Calculated properties

WC gives the Ni<sub>Pd</sub> defect (next to 3 Ag, 6 Pd and 5 Sc) in AgPd<sub>4</sub>Sc<sub>3</sub> [R-3m] (sublattice concentration 1/16) an electronic density of states near the Fermi level (within about 0.4 eV) of 0.607 states/eV per atom. DFT (r2SCAN) predicts that K substituting for Sr in SrCa2YPt [P2/m] (1 in 6) (remark: doubtful: it includes the strain energy of another functional's geometry) has an energy of substitution of 0.43 eV.